Relaxed structures from a DFT study of Mo on Si's site at the Si core of the 90° Shockley partial in SiC (F-43m)

They can include metastable forms and reference structures, such as a clean host or a free molecule. Learned potentials proposed many of the starting structures, and made any amorphous part.

The defect in the dipole's cell (C288MoSi287, charge +2), relaxed in r2SCAN with forces of up to 0.15 eV/Å left:
576
Lattice="15.0888 -15.1411 0.0158 16.9147 15.1411 -0.0209 0 0 12.3218" pbc="T T T"
C 15.701 -12.926 0.015
Si 17.44 -12.273 0.018
C 12.053 -10.421 0.013
C 17.389 -10.391 0.012
Si 13.833 -9.782 0.012
C 8.445 -7.886 0.019
C 13.824 -7.888 0.007
Si 10.247 -7.258 0.006
Si 15.607 -7.255 0.005
C 20.928 -5.376 0.003
Si 22.702 -4.781 0.019
Si 6.651 -4.659 0.016
C 22.755 -2.899 0.02
C 27.849 -2.92 0.007
C 6.639 -2.683 0.017
Si 2.881 -2.193 0.016
C 2.601 -0.303 0.035
Si 0.794 0.324 0.005
C 27.265 2.154 0.007
C 5.814 2.35 0.002
Si 29.039 2.824 -0.003
C 12.837 4.731 -0.004
C 18.149 4.737 -0.003
C 23.547 4.682 0.029
Si 25.35 5.324 0.006
Si 14.615 5.362 -0.005
Si 19.951 5.36 0.003
C 9.34 7.242 -0.006
C 14.629 7.243 0.002
C 19.977 7.266 0.002
Si 11.106 7.853 0.015
Si 16.399 7.882 -0.002
Si 21.771 7.902 0.008
C 11.084 9.712 0.044
C 16.367 9.771 -0.004
C 21.767 9.828 0.001
Si 12.831 10.353 0.004
Si 18.133 10.408 -0.005
C 18.04 12.299 -0.011
Si 14.473 12.905 -0.016
Si 5.955 0.493 0.135
Si 23.541 2.754 0.065
Si 24.525 -2.324 0.169
C 25.057 -0.501 0.606
C 26.591 -0.496 1.318
Mo 8.205 0.507 1.431
C 20.016 -10.336 1.545
C 16.49 -7.882 1.546
C 21.774 -7.874 1.538
Si 12.932 -7.264 1.548
Si 23.547 -7.287 1.547
Si 18.257 -7.242 1.545
C 12.971 -5.361 1.545
C 18.293 -5.364 1.54
Si 9.388 -4.706 1.529
Si 14.777 -4.735 1.542
Si 20.067 -4.747 1.542
C 20.15 -2.866 1.535
C 9.448 -2.787 1.499
C 14.88 -2.842 1.539
Si 21.926 -2.269 1.55
Si 11.334 -2.19 1.524
Si 16.698 -2.206 1.532
C 22.17 -0.38 1.485
C 11.603 -0.302 1.512
C 16.923 -0.32 1.516
Si 13.429 0.325 1.521
Si 18.755 0.312 1.491
Si 30.169 0.309 1.516
C 3.239 2.239 1.548
C 13.606 2.208 1.526
C 18.95 2.2 1.522
C 8.421 2.408 1.494
Si 15.405 2.844 1.528
Si 20.789 2.805 1.53
Si 10.219 2.939 1.524
Si 4.937 2.955 1.542
C 15.481 4.73 1.536
C 20.842 4.711 1.541
C 26.242 4.661 1.541
C 10.212 4.781 1.53
Si 6.684 5.421 1.513
Si 11.988 5.376 1.538
Si 17.268 5.366 1.536
C 17.29 7.257 1.538
Si 13.748 7.869 1.544
Si 19.073 7.891 1.54
C 13.716 9.745 1.547
C 19.05 9.789 1.536
Si 15.466 10.392 1.536
Si 20.829 10.432 1.538
C 15.376 12.278 1.525
Si 17.112 12.929 1.527
C 16.888 14.821 1.526
C 13.049 -12.939 1.551
Si 14.805 -12.296 1.556
C 14.736 -10.408 1.552
Si 11.13 -9.815 1.555
Si 16.498 -9.766 1.552
C 11.133 -7.898 1.55
Si 7.547 -7.241 1.56
C 23.544 -5.444 1.556
C 7.563 -5.297 1.554
Si 25.295 -4.837 1.622
C 3.839 -2.811 1.557
Si 26.968 -2.331 1.554
Si 5.616 -2.132 1.571
C 5.205 -0.26 1.636
Si 3.399 0.352 1.582
Si 26.266 2.722 1.553
Si 22.652 5.326 1.567
C 11.986 7.235 1.551
C 22.67 7.255 1.551
C 25.266 -2.996 1.713
C 24.381 2.106 1.656
Si 23.919 0.231 1.867
C 19.541 -0.334 3.048
C 29.28 -0.34 3.016
Si 21.337 0.269 3.014
Si 27.4 0.261 2.965
C 15.706 -12.926 3.098
Si 17.444 -12.274 3.106
C 12.05 -10.429 3.092
C 17.388 -10.395 3.095
Si 13.83 -9.787 3.091
Si 19.134 -9.738 3.095
C 8.443 -7.89 3.098
C 13.825 -7.893 3.087
C 19.128 -7.875 3.087
Si 10.242 -7.254 3.091
Si 15.607 -7.257 3.086
Si 20.891 -7.262 3.081
C 15.648 -5.368 3.08
C 20.904 -5.41 3.082
C 10.269 -5.329 3.085
Si 22.671 -4.841 3.089
Si 6.653 -4.659 3.097
Si 12.09 -4.721 3.085
Si 17.433 -4.732 3.079
C 22.678 -3.017 3.086
C 27.852 -2.906 3.102
C 12.17 -2.815 3.087
C 17.536 -2.847 3.073
C 6.648 -2.674 3.097
Si 2.87 -2.197 3.096
Si 8.583 -2.185 3.068
Si 14.024 -2.203 3.078
Si 19.327 -2.221 3.071
C 2.604 -0.305 3.116
C 9.063 -0.34 3.072
C 14.242 -0.314 3.072
Si 0.803 0.324 3.088
Si 16.08 0.322 3.062
Si 10.83 0.356 3.063
C 10.989 2.235 3.061
C 16.264 2.208 3.065
C 21.652 2.157 3.093
C 27.241 2.159 3.067
C 5.805 2.377 3.084
Si 18.076 2.84 3.065
Si 29.028 2.813 3.065
Si 12.782 2.855 3.072
Si 7.537 3 3.089
C 12.837 4.73 3.078
C 18.151 4.733 3.073
C 23.542 4.679 3.128
C 7.572 4.825 3.056
Si 25.35 5.319 3.088
Si 9.344 5.407 3.073
Si 14.616 5.362 3.078
Si 19.952 5.356 3.08
C 14.628 7.241 3.082
C 9.339 7.252 3.078
C 19.976 7.264 3.08
Si 11.11 7.848 3.098
Si 16.397 7.881 3.079
Si 21.771 7.899 3.087
C 11.093 9.697 3.126
C 16.365 9.769 3.076
C 21.766 9.828 3.079
Si 12.83 10.357 3.093
Si 18.129 10.405 3.075
C 18.034 12.295 3.067
Si 14.468 12.914 3.058
Si 5.963 0.527 3.152
Si 23.529 2.754 3.185
Si 24.359 -2.347 3.265
C 23.843 -0.514 3.73
C 22.302 -0.5 4.4
Si 8.163 0.504 4.392
C 13.035 -12.943 4.628
Si 14.8 -12.301 4.636
C 14.731 -10.412 4.634
C 20.022 -10.351 4.641
Si 11.149 -9.793 4.633
Si 16.495 -9.77 4.634
C 11.144 -7.887 4.628
C 16.488 -7.886 4.628
C 21.775 -7.868 4.623
Si 12.937 -7.259 4.625
Si 23.548 -7.276 4.636
Si 7.543 -7.246 4.64
Si 18.254 -7.246 4.626
C 12.978 -5.361 4.618
C 18.288 -5.371 4.622
C 23.546 -5.426 4.641
C 7.552 -5.309 4.637
Si 20.061 -4.76 4.62
Si 9.373 -4.7 4.636
Si 14.78 -4.734 4.618
C 20.136 -2.889 4.615
C 3.821 -2.822 4.63
C 9.411 -2.77 4.645
C 14.887 -2.843 4.611
Si 21.908 -2.326 4.607
Si 26.963 -2.274 4.632
Si 5.591 -2.156 4.638
Si 11.304 -2.169 4.642
Si 16.699 -2.204 4.61
C 26.735 -0.383 4.55
C 16.92 -0.318 4.6
Si 3.428 0.349 4.648
Si 13.429 0.336 4.627
Si 18.732 0.316 4.591
Si 30.148 0.306 4.579
C 3.248 2.236 4.631
C 13.624 2.217 4.609
C 18.937 2.205 4.609
C 8.415 2.319 4.578
Si 15.417 2.847 4.608
Si 20.769 2.818 4.617
Si 26.336 2.801 4.639
Si 4.955 2.93 4.647
Si 10.192 2.913 4.606
C 15.487 4.733 4.615
C 20.834 4.719 4.625
C 26.277 4.706 4.624
C 10.206 4.768 4.607
Si 22.644 5.335 4.649
Si 6.684 5.425 4.612
Si 11.984 5.373 4.623
Si 17.272 5.365 4.615
C 11.985 7.234 4.635
C 17.29 7.256 4.618
C 22.663 7.255 4.632
Si 13.75 7.867 4.625
Si 19.071 7.885 4.62
C 13.72 9.739 4.626
C 19.043 9.783 4.615
Si 15.466 10.395 4.616
Si 20.82 10.42 4.619
C 15.375 12.284 4.604
Si 17.114 12.93 4.607
C 16.887 14.822 4.599
Si 25.304 -4.825 4.681
C 25.281 -2.975 4.738
C 5.226 -0.268 4.676
C 11.565 -0.276 4.658
C 24.554 2.139 4.741
Si 24.987 0.257 4.954
C 7.798 -0.299 6.018
Si 21.509 0.261 6.043
C 12.202 -2.833 6.146
Si 8.327 -2.169 6.117
Si 14.042 -2.203 6.149
Si 19.338 -2.217 6.146
C 14.291 -0.318 6.14
C 19.626 -0.335 6.093
C 29.363 -0.343 6.134
Si 16.091 0.323 6.137
Si 27.566 0.26 6.085
C 16.27 2.211 6.149
C 21.683 2.158 6.134
C 11.066 2.346 6.145
Si 18.075 2.844 6.149
Si 7.571 2.955 6.133
C 7.572 4.801 6.135
Si 9.341 5.398 6.149
Si 14.475 12.905 6.147
C 15.708 -12.928 6.177
Si 17.449 -12.28 6.185
C 12.054 -10.424 6.174
C 17.391 -10.395 6.175
Si 13.833 -9.784 6.174
Si 19.137 -9.733 6.174
C 8.444 -7.888 6.18
C 13.825 -7.89 6.167
C 19.135 -7.863 6.167
Si 10.246 -7.26 6.168
Si 15.607 -7.255 6.166
Si 20.902 -7.241 6.164
C 15.648 -5.365 6.16
C 20.928 -5.374 6.164
C 10.281 -5.347 6.156
Si 22.702 -4.781 6.18
Si 6.604 -4.708 6.178
Si 12.099 -4.73 6.156
Si 17.434 -4.729 6.159
C 22.754 -2.898 6.181
C 27.85 -2.918 6.169
C 6.531 -2.81 6.177
C 17.54 -2.841 6.152
Si 2.885 -2.197 6.182
C 2.65 -0.305 6.201
Si 0.818 0.324 6.17
Si 6.041 0.374 6.219
C 27.265 2.154 6.169
C 5.865 2.264 6.163
Si 23.54 2.753 6.225
Si 29.04 2.823 6.159
Si 12.824 2.901 6.152
C 18.149 4.734 6.157
C 23.545 4.68 6.19
C 12.864 4.763 6.16
Si 25.349 5.323 6.167
Si 14.63 5.379 6.159
Si 19.947 5.354 6.164
C 9.339 7.245 6.155
C 14.637 7.255 6.164
C 19.967 7.254 6.163
Si 11.106 7.856 6.178
Si 16.403 7.889 6.159
Si 21.756 7.883 6.17
C 11.084 9.715 6.206
C 16.369 9.776 6.157
C 21.735 9.789 6.161
Si 12.832 10.355 6.165
Si 18.133 10.409 6.156
C 18.043 12.301 6.151
Si 24.525 -2.323 6.33
Si 10.921 0.5 6.266
C 25.056 -0.501 6.768
Si 8.821 0.517 7.326
C 26.59 -0.496 7.479
C 9.425 -2.748 7.612
C 22.167 -0.38 7.646
C 8.446 2.325 7.633
C 13.052 -12.94 7.711
Si 14.808 -12.297 7.717
C 14.736 -10.409 7.713
C 20.027 -10.364 7.702
Si 11.13 -9.816 7.715
Si 16.498 -9.767 7.712
C 11.135 -7.902 7.708
C 16.49 -7.883 7.706
C 21.773 -7.873 7.699
Si 12.933 -7.265 7.706
Si 23.545 -7.286 7.709
Si 7.547 -7.24 7.723
Si 18.257 -7.241 7.705
C 12.976 -5.364 7.699
C 18.292 -5.362 7.7
C 23.544 -5.442 7.717
C 7.557 -5.301 7.713
Si 9.378 -4.684 7.671
Si 14.779 -4.734 7.699
Si 20.067 -4.745 7.703
C 20.149 -2.864 7.696
C 3.837 -2.812 7.726
C 14.887 -2.841 7.693
Si 21.925 -2.269 7.711
Si 26.968 -2.331 7.716
Si 5.619 -2.151 7.743
Si 11.353 -2.166 7.669
Si 16.702 -2.203 7.69
C 11.763 -0.307 7.707
C 16.933 -0.316 7.674
Si 13.509 0.326 7.695
Si 18.759 0.314 7.651
Si 30.178 0.309 7.677
Si 3.486 0.35 7.747
C 3.258 2.232 7.707
C 13.641 2.217 7.69
C 18.953 2.201 7.684
Si 26.265 2.722 7.715
Si 20.79 2.805 7.691
Si 4.973 2.909 7.696
Si 15.423 2.851 7.693
Si 10.2 2.955 7.679
C 15.492 4.736 7.697
C 20.843 4.711 7.702
C 26.242 4.661 7.702
C 10.217 4.798 7.695
Si 22.652 5.326 7.729
Si 6.687 5.419 7.674
Si 11.99 5.385 7.7
Si 17.274 5.369 7.698
C 11.99 7.244 7.714
C 17.292 7.26 7.7
C 22.668 7.252 7.712
Si 13.751 7.875 7.705
Si 19.073 7.891 7.702
C 13.719 9.75 7.709
C 19.048 9.789 7.699
Si 15.469 10.396 7.698
Si 20.827 10.428 7.701
C 15.381 12.281 7.688
Si 17.12 12.93 7.691
C 16.906 14.821 7.687
Si 25.295 -4.836 7.784
C 5.35 -0.257 7.813
C 24.379 2.106 7.817
C 25.266 -2.996 7.875
Si 23.917 0.232 8.028
C 9.12 -0.278 9.009
Si 27.401 0.261 9.124
Si 19.136 -9.742 9.242
C 13.825 -7.892 9.247
C 19.128 -7.877 9.242
Si 10.244 -7.252 9.242
Si 15.606 -7.256 9.245
Si 20.891 -7.262 9.24
C 15.648 -5.366 9.24
C 20.904 -5.41 9.243
C 10.274 -5.329 9.222
Si 22.671 -4.841 9.25
Si 12.096 -4.725 9.234
Si 17.432 -4.73 9.24
C 22.677 -3.017 9.247
C 12.19 -2.825 9.227
C 17.535 -2.844 9.234
Si 14.041 -2.2 9.233
Si 19.326 -2.219 9.233
Si 8.62 -2.118 9.179
C 14.299 -0.315 9.249
C 19.54 -0.332 9.212
C 29.282 -0.339 9.174
Si 0.828 0.325 9.245
Si 10.89 0.34 9.202
Si 16.106 0.323 9.233
Si 21.337 0.27 9.176
C 11.008 2.233 9.209
C 16.275 2.211 9.232
C 27.241 2.159 9.227
Si 18.082 2.843 9.23
Si 29.029 2.813 9.224
Si 12.787 2.855 9.224
Si 7.569 2.968 9.169
C 12.843 4.732 9.237
C 18.155 4.737 9.236
C 7.573 4.813 9.203
Si 25.35 5.321 9.25
Si 9.34 5.408 9.228
Si 14.618 5.364 9.237
Si 19.955 5.359 9.242
C 14.631 7.244 9.243
C 9.338 7.255 9.24
C 19.98 7.268 9.241
Si 16.4 7.884 9.24
Si 21.775 7.905 9.248
C 16.368 9.772 9.239
C 21.774 9.835 9.241
Si 18.134 10.409 9.238
C 18.043 12.3 9.234
Si 14.469 12.914 9.219
C 15.711 -12.927 9.257
Si 17.451 -12.279 9.259
C 12.05 -10.429 9.252
C 17.39 -10.398 9.252
Si 13.83 -9.787 9.251
C 8.445 -7.887 9.26
Si 6.663 -4.641 9.259
C 27.853 -2.905 9.263
C 6.668 -2.661 9.262
Si 2.885 -2.195 9.262
C 2.65 -0.303 9.274
C 21.652 2.158 9.255
C 5.828 2.342 9.25
Si 23.529 2.755 9.347
C 23.543 4.681 9.291
Si 11.109 7.85 9.259
C 11.094 9.699 9.288
Si 12.831 10.358 9.254
Si 24.358 -2.347 9.427
Si 6.041 0.499 9.416
C 23.843 -0.513 9.891
Si 8.213 0.511 10.392
C 22.302 -0.5 10.562
C 9.467 -2.793 10.743
C 26.735 -0.383 10.709
Si 30.149 0.306 10.734
C 8.415 2.337 10.698
Si 10.173 2.908 10.737
Si 6.688 5.419 10.748
C 16.887 14.822 10.748
C 13.035 -12.942 10.787
Si 14.8 -12.3 10.793
C 14.731 -10.411 10.793
C 20.019 -10.341 10.789
Si 11.149 -9.791 10.793
Si 16.495 -9.769 10.791
C 11.144 -7.884 10.785
C 16.487 -7.885 10.787
C 21.776 -7.871 10.782
Si 12.938 -7.258 10.785
Si 23.547 -7.276 10.795
Si 7.548 -7.237 10.802
Si 18.254 -7.245 10.783
C 12.977 -5.36 10.777
C 18.287 -5.37 10.781
C 23.546 -5.426 10.803
C 7.567 -5.294 10.797
Si 20.061 -4.76 10.781
Si 25.304 -4.824 10.842
Si 9.393 -4.705 10.769
Si 14.78 -4.734 10.779
C 20.136 -2.889 10.777
C 3.848 -2.808 10.799
C 14.887 -2.844 10.775
Si 21.908 -2.326 10.769
Si 26.962 -2.274 10.793
Si 11.339 -2.193 10.772
Si 16.7 -2.204 10.775
Si 5.626 -2.118 10.81
C 11.601 -0.302 10.788
C 16.927 -0.318 10.775
Si 13.446 0.329 10.78
Si 18.736 0.317 10.759
Si 3.43 0.351 10.835
C 3.243 2.238 10.791
C 13.615 2.21 10.771
C 18.94 2.207 10.774
Si 15.413 2.845 10.771
Si 20.771 2.821 10.78
Si 26.336 2.802 10.8
Si 4.944 2.945 10.774
C 15.485 4.731 10.777
C 20.837 4.723 10.787
C 26.278 4.707 10.785
C 10.209 4.765 10.762
Si 22.646 5.34 10.811
Si 11.98 5.369 10.776
Si 17.272 5.366 10.777
C 11.986 7.231 10.795
C 17.293 7.258 10.78
C 22.668 7.264 10.793
Si 13.749 7.865 10.784
Si 19.076 7.892 10.781
C 13.72 9.738 10.787
C 19.054 9.79 10.778
Si 15.466 10.394 10.777
Si 20.835 10.436 10.779
C 15.375 12.284 10.765
Si 17.114 12.93 10.767
C 25.28 -2.975 10.899
C 5.229 -0.25 10.911
C 24.554 2.14 10.902
Si 24.987 0.257 11.114
C 8.787 -0.262 12.055
Si 21.51 0.261 12.206
Si 27.566 0.26 12.244
Si 7.542 2.966 12.219
Si 19.134 -9.724 12.326
C 19.134 -7.859 12.325
Si 20.903 -7.243 12.322
C 15.647 -5.365 12.323
C 10.282 -5.345 12.315
Si 12.1 -4.733 12.319
Si 17.433 -4.731 12.321
C 12.199 -2.836 12.313
C 17.538 -2.843 12.316
Si 8.541 -2.18 12.263
Si 14.037 -2.208 12.315
Si 19.338 -2.218 12.309
C 14.265 -0.321 12.314
C 19.628 -0.336 12.258
C 29.362 -0.343 12.29
Si 16.079 0.321 12.307
Si 10.791 0.395 12.309
C 16.261 2.209 12.313
C 21.684 2.159 12.296
C 10.98 2.257 12.296
Si 18.072 2.844 12.311
Si 12.779 2.858 12.305
C 7.575 4.804 12.292
Si 9.345 5.395 12.3
